DFT results

When Cu2Ag4GaSn in Amm2, No. 38 is calculated with r²SCAN (remark: doubtful: the cell and its end members may not have kept one structure), the excess enthalpy over a mechanical mixture of P-6m2 Cu6GaSn and P-6m2 Ag6GaSn is 64.83 meV per atom.